## α-quartz SiO2(0001), 9.7 geminal silanols/nm², after OH → F exchange of 6.3 per nm², one impact of a neutral 25 eV Ar atom, incident along the normal, aimed at a point 0.1 Å from the highest Si atom, on a line that passes 1.10 Å from F 0.1 Å above the top and 1.50 Å from O 0.4 Å below the top, slab at 0 K, depths below the host's highest atom, negative above it
r²SCAN molecular dynamics results
remark: one trajectory, not a mean
depth of the incident particle at 81.1 fs: -0.77 Å
depth of the incident particle at 108.1 fs: -1.28 Å
depth of the incident particle at 135 fs: -1.83 Å
depth of the incident particle at 160.3 fs: -2.36 Å
depth of the incident particle at 186.3 fs: -2.90 Å